First-principles data

At the DFT (LDA) level, chalcopyrite LiGaTe2 (space group I-42d) (at 2 GPa) shows a cell volume per atom of 26.7 Å³/atom.